r²SCAN predicts that Li2Ti4O9 in P-3c1 has a ρ of 3.85 g/cm3, an energy relative to the most stable decomposition products of 4 meV per atom and a cohesive energy Ec of 6.29 eV atom⁻¹.
r2SCAN+rVV10 predicts that Sc3Ge in P4_2/n has a ρ of 3.96 g/cm3, an energy relative to the most stable decomposition products of 43 meV per atom, a cohesive energy Ec of 4.76 eV atom⁻¹ and a Fermi-level density of states of 0.92 per eV per atom.
r²SCAN gives chalcopyrite lithium indium disulfide a ρ of 3.38 g/cm3, an energy relative to the most stable decomposition products of -62 meV per atom and a cohesive energy Ec of 3.60 eV atom⁻¹. In the lab, LiInS2 (orthorhombic, Pna21) shows a density of 3.54 g/cm³.
r2SCAN+rVV10 gives CsBaVSe4 in P2_1/m a ρ of 4.64 g/cm3, an energy relative to the most stable decomposition products of -52 meV per atom and a cohesive energy Ec of 4.18 eV atom⁻¹.
GGA-PBEsol gives Sc2WC2 in C2/c a ρ of 7.24 g/cm3, an energy relative to the most stable decomposition products of -47 meV per atom and a Fermi-level density of states of 0.44 per eV per atom.
r2SCAN+U predicts that Y16Mo15O44(AsO4) in P-1 has a ρ of 6.21 g/cm3 and an energy relative to the most stable decomposition products of 34 meV per atom.
r2SCAN+rVV10 predicts that BaAl2Te4 in P4/nbm has a ρ of 4.75 g/cm3, an energy relative to the most stable decomposition products of -70 meV per atom and a cohesive energy Ec of 3.88 eV atom⁻¹.
r²SCAN gives TcFe3Ga2 in Cmmm a ρ of 8.55 g/cm3, an energy relative to the most stable decomposition products of 136 meV per atom, a cohesive energy Ec of 4.36 eV atom⁻¹ and a Fermi-level density of states of 0.37 per eV per atom.
r²SCAN gives Ba11Bi9O30 in P-1 a ρ of 7.67 g/cm3, an energy relative to the most stable decomposition products of 3 meV per atom, a cohesive energy Ec of 4.60 eV atom⁻¹ and a Fermi-level density of states of 0.14 per eV per atom.
r²SCAN predicts that Ag2CdO4 in I4_1/amd has a ρ of 6.47 g/cm3, an energy relative to the most stable decomposition products of 117 meV per atom and a cohesive energy Ec of 2.95 eV atom⁻¹.
r²SCAN gives Ti2NbSi in P4_2/n a ρ of 5.46 g/cm3, an energy relative to the most stable decomposition products of 25 meV per atom, a cohesive energy Ec of 5.63 eV atom⁻¹ and a Fermi-level density of states of 0.79 per eV per atom.
r2SCAN+rVV10 predicts that AgAl15Bi8As8 in C2 has a ρ of 5.37 g/cm3, an energy relative to the most stable decomposition products of 105 meV per atom, a cohesive energy Ec of 3.46 eV atom⁻¹ and a Fermi-level density of states of 0.12 per eV per atom.
r²SCAN gives Rh6CdSi3As in P-6m2 a ρ of 9.32 g/cm3, an energy relative to the most stable decomposition products of 51 meV per atom, a cohesive energy Ec of 5.27 eV atom⁻¹ and a Fermi-level density of states of 0.34 per eV per atom.
r2SCAN+rVV10 predicts that Sr2Bi in I4/mmm has a ρ of 5.49 g/cm3, an energy relative to the most stable decomposition products of 25 meV per atom, a cohesive energy Ec of 3.09 eV atom⁻¹ and a Fermi-level density of states of 0.29 per eV per atom. As measured, it has a density of 5.75 g/cm³ (La2Sb type, X-ray diffraction).
r²SCAN gives LaHf2F11 in Ibam a ρ of 5.37 g/cm3, an energy relative to the most stable decomposition products of 8 meV per atom and a cohesive energy Ec of 6.07 eV atom⁻¹.
r2SCAN+rVV10 gives NiB12S11O54 in P1 a ρ of 2.85 g/cm3, an energy relative to the most stable decomposition products of 68 meV per atom and a cohesive energy Ec of 5.13 eV atom⁻¹.
r²SCAN predicts that YWN2 in P-1 has a ρ of 10.57 g/cm3 and a cohesive energy Ec of 6.47 eV atom⁻¹.
r²SCAN gives Be15MoO16 in I-42m a ρ of 3.44 g/cm3 and a cohesive energy Ec of 6.05 eV atom⁻¹.
r2SCAN+rVV10 gives SiSe in Pmna a ρ of 3.35 g/cm3, an energy relative to the most stable decomposition products of 66 meV per atom and a cohesive energy Ec of 4.07 eV atom⁻¹.
r2SCAN+U gives Mn5Fe4O12 in P-1 a ρ of 4.90 g/cm3 and an energy relative to the most stable decomposition products of 8 meV per atom.
r2SCAN+rVV10 gives CaIn2P2 in P63/mmc a ρ of 4.50 g/cm3, an energy relative to the most stable decomposition products of -68 meV per atom and a cohesive energy Ec of 3.70 eV atom⁻¹.
PBE0 predicts that Ba16Hf7ZrO32 in P4/mmm has a ρ of 7.20 g/cm3 and an energy relative to the most stable decomposition products of 0 meV per atom.
r²SCAN gives Sm2Ir2Ge in Immm a ρ of 12.10 g/cm3, an energy relative to the most stable decomposition products of 54 meV per atom and a Fermi-level density of states of 0.72 per eV per atom.
r2SCAN+U gives Pt2AlCrO8 in Immm a ρ of 8.24 g/cm3, an energy relative to the most stable decomposition products of 9 meV per atom and a Fermi-level density of states of 0.36 per eV per atom.
r²SCAN gives Nb3Be3B in Cmcm a ρ of 6.29 g/cm3, an energy relative to the most stable decomposition products of 20 meV per atom, a cohesive energy Ec of 5.67 eV atom⁻¹ and a Fermi-level density of states of 0.46 per eV per atom.
r²SCAN predicts that Cu4In in Imma has a ρ of 9.12 g/cm3, an energy relative to the most stable decomposition products of 42 meV per atom, a cohesive energy Ec of 3.58 eV atom⁻¹ and a Fermi-level density of states of 0.30 per eV per atom.
r2SCAN+rVV10 predicts that CsTaI6 in C2/c has a ρ of 5.52 g/cm3, an energy relative to the most stable decomposition products of -30 meV per atom and a cohesive energy Ec of 3.11 eV atom⁻¹.
r2SCAN0 predicts that Y8WSi7O28 in Cm has a ρ of 4.42 g/cm3 and an energy relative to the most stable decomposition products of 52 meV per atom.
r²SCAN predicts that Ir2Cu in P-3m1 has a ρ of 18.40 g/cm3, an energy relative to the most stable decomposition products of 61 meV per atom, a cohesive energy Ec of 5.97 eV atom⁻¹ and a Fermi-level density of states of 0.69 per eV per atom.
GGA-PBEsol gives Hf6Rh7Al16 in Fm-3m a ρ of 8.16 g/cm3, an energy relative to the most stable decomposition products of -31 meV per atom and a Fermi-level density of states of 0.57 per eV per atom.
r²SCAN gives Mg2HgTe3 in Cc a ρ of 5.10 g/cm3, an energy relative to the most stable decomposition products of 11 meV per atom and a cohesive energy Ec of 2.55 eV atom⁻¹.
r²SCAN predicts that Ba2Cu2Cd2S5 in C2/m has a ρ of 5.10 g/cm3, an energy relative to the most stable decomposition products of 9 meV per atom and a cohesive energy Ec of 3.85 eV atom⁻¹.